formula & symmetry & functional & result \\
\hline
Rb2CoO3 & Cmce & r2SCAN+U & gap slope with pressure -9.7 meV/GPa; calculated gap slope with log volume 0.35 eV; calculated least direct gap slope with log volume 0.33 eV; log moment slope with log volume 0.04; hydrostatic bulk modulus 36.2 GPa \\
CrTa2O5N & P21 & r2SCAN+U & gap slope with pressure 5.1 meV/GPa; calculated gap slope with log volume -1.15 eV; calculated least direct gap slope with log volume -1.62 eV; log moment slope with log volume 0.23; hydrostatic bulk modulus 225 GPa \\
Na4(AsO4)(OH) & Pnma & r2SCAN & gap slope with pressure 53.5 meV/GPa; calculated gap slope with log volume -2.72 eV; calculated least direct gap slope with log volume -2.81 eV; hydrostatic bulk modulus 50.8 GPa \\
ordered In0.75Ga1.25O3 & Ia-3d & r2SCAN & gap slope with pressure 38.1 meV/GPa; calculated gap slope with log volume -6.48 eV; calculated least direct gap slope with log volume -6.36 eV; hydrostatic bulk modulus 170 GPa \\
BaS3O9 & P21 & r2SCAN & gap slope with pressure 59.3 meV/GPa; calculated gap slope with log volume -1.59 eV; calculated least direct gap slope with log volume -1.64 eV; hydrostatic bulk modulus 26.9 GPa \\
AgSO3F & C2/m & r2SCAN+rVV10 & gap slope with pressure -13.4 meV/GPa; calculated gap slope with log volume 0.34 eV; calculated least direct gap slope with log volume 0.03 eV; hydrostatic bulk modulus 25.8 GPa \\
double perovskite Ba2InSbO6 & - & r2SCAN & gap slope with pressure 79.3 meV/GPa; calculated gap slope with log volume -11.9 eV; calculated least direct gap slope with log volume -11.9 eV; hydrostatic bulk modulus 149 GPa \\
Se2O5 & P21/c & r2SCAN+rVV10 & gap slope with pressure -36.4 meV/GPa; calculated gap slope with log volume 0.78 eV; calculated least direct gap slope with log volume 0.79 eV; hydrostatic bulk modulus 21.4 GPa \\
La3FeAlS7 & P63 & r2SCAN & gap slope with pressure -7.6 meV/GPa; calculated gap slope with log volume 0.45 eV; calculated least direct gap slope with log volume 0.30 eV; log moment slope with log volume 0.20; hydrostatic bulk modulus 58.9 GPa \\
Ba3AsP & P21/c & r2SCAN+rVV10 & gap slope with pressure -41.8 meV/GPa; calculated gap slope with log volume 1.23 eV; calculated least direct gap slope with log volume -0.63 eV; hydrostatic bulk modulus 29.5 GPa \\
Ba3InSe4Br & I4/mcm & r2SCAN+rVV10 & gap slope with pressure -18.2 meV/GPa; calculated gap slope with log volume 0.68 eV; calculated least direct gap slope with log volume -0.92 eV; hydrostatic bulk modulus 37.4 GPa \\
Cu2CdGeTe2S2 & C2 & r2SCAN & gap slope with pressure 54.2 meV/GPa; calculated gap slope with log volume -3.38 eV; calculated least direct gap slope with log volume -3.38 eV; hydrostatic bulk modulus 62.3 GPa \\
V4SiTe4S4 & F-43m & r2SCAN & gap slope with pressure -30.2 meV/GPa; calculated gap slope with log volume 1.25 eV; calculated least direct gap slope with log volume 0.82 eV; log moment slope with log volume 1.36; hydrostatic bulk modulus 41.5 GPa \\
ZnMo2O4 & P-1 & r2SCAN+U & gap slope with pressure -9.9 meV/GPa; calculated gap slope with log volume 1.48 eV; log moment slope with log volume 0.00; hydrostatic bulk modulus 149 GPa \\
BaSrGa4O8 & Imm2 & r2SCAN & gap slope with pressure 31.2 meV/GPa; calculated gap slope with log volume -2.68 eV; calculated least direct gap slope with log volume -2.68 eV; hydrostatic bulk modulus 85.9 GPa \\
hexagonal Na3Bi & P63/mmc & r2SCAN+rVV10 & gap slope with pressure 109 meV/GPa; calculated gap slope with log volume -2.14 eV; calculated least direct gap slope with log volume -2.14 eV; hydrostatic bulk modulus 19.5 GPa \\